{"compound": "Cu2SiSe3", "space_group": "Cmc21", "method": "HSE06", "a [angstrom]": 11.64, "lattice constant b [angstrom]": 6.777, "cell length c [angstrom]": 6.408, "mass density [g cm⁻³]": 5.150, "mean NN distance [angstrom]": 2.316, "shortest interatomic distance [angstrom]": 2.243, "measured": "Cu2SiSe3 (β, monoclinic, Cc): density 5.15 g/cm³"}
{"compound": "D024 TiPt3", "space_group": "P63/mmc", "system": "Y on the Ti site (Y_Ti) (site 2 of 2), 1 of 12 replaced", "method": "r2SCAN", "a [angstrom]": 5.575, "cell length c [angstrom]": 9.064, "mean dopant–neighbour distance over the 12 closest atoms [angstrom]": 2.864, "relative change in volume per atom [%]": 1.137}
{"compound": "Ba2Nb5O9", "space_group": "P4/mmm", "system": "Ag on the Nb site (Ag_Nb) (5-fold site), 1 of 10 replaced", "method": "PBEsol+DMFT", "largest paramagnetic-state d-shell local moment at long times [Bohr magnetons]": 0.140, "largest instantaneous d-shell magnetic moment [Bohr magnetons]": 1.550}
{"compound": "BaI2O6", "space_group": "C2/c", "system": "(110) surface, 12.3 Å film", "method": "r2SCAN", "specific surface energy [J/m2]": 0.32}
{"compound": "Hf5TaC4N2", "space_group": "P-3m1", "system": "Na on the Hf site (Na_Hf) (site 3 of 3), 1 of 15 replaced", "method": "HISS", "mean density of states in a window of roughly ±0.4 eV centred on EF [states/eV per atom]": 0.144}
{"compound": "Li2TlCl3", "space_group": "P-4m2", "method": "HISS", "CBM effective mass [mₑ]": 0.76}
{"compound": "Co3PdNi2", "space_group": "P3m1", "system": "(11-20) surface, 3.8 Å thick layer", "method": "HSE06", "remark": "doubtful: it includes the strain energy of another functional's geometry", "specific surface energy [J/m2]": 1.37}
{"compound": "antimony selenoiodide", "space_group": "Pnma", "system": "Te on the I site (Te_I), doped with 25% tellurium", "method": "r2SCAN+D3(BJ)", "a [angstrom]": 8.920, "lattice constant b [angstrom]": 4.038, "cell length c [angstrom]": 10.55, "mean dopant–neighbour distance over the 2 closest atoms [angstrom]": 2.902, "relative change in volume per atom [%]": -1.316}